crystal & space group & method & remark & Voigt–Reuss–Hill shear modulus [GPa] & E$_{VRH}$ [GPa] & polycrystalline Poisson's ratio ν (Hill average) & polycrystalline longitudinal elastic wave velocity v$_{l}$ [km/s] & transverse acoustic velocity v$_{T}$ in polycrystalline form [km/s] & θ$_{D}$ from elastic constants [K] \\
\hline
ordered Mg$_{0.5}$Cd$_{0.5}$S & Cm & SevenNet-0 (machine-learned potential) & - & 18.07 & 48.71 & 0.348 & 4.784 & 2.308 & 265.6 \\
cubic antiperovskite Sr$_{3}$SnO & - & PBEsol & doubtful & 38.98 & 92.30 & 0.184 & 4.499 & 2.800 & 308.0 \\